Task: estimate the r²SCAN result for hexagonal lithium phosphide (P6_3/mmc).
Answer: 11 component of the elastic stiffness tensor in Voigt notation 104 GPa, 12 component of the elastic stiffness tensor in Voigt notation 21.5 GPa, 13 component of the elastic stiffness tensor in Voigt notation 3.5 GPa, 33 component of the elastic stiffness tensor in Voigt notation 108 GPa and 44 component of the elastic stiffness tensor in Voigt notation 26.0 GPa

Task: estimate the r²SCAN result for orthorhombic Ca6Ga5Al (Cmmm) (remark: metallic, and in good metals electrons carry most of the heat).
Answer: bulk/shear modulus ratio 1.53, longitudinal sound velocity v_L 4.74 km s⁻¹, transverse acoustic velocity 2.80 km s⁻¹, average acoustic velocity 3.10 km s⁻¹, Debye temperature T_D 318 K and minimum phonon thermal conductivity 0.68 W m⁻¹ K⁻¹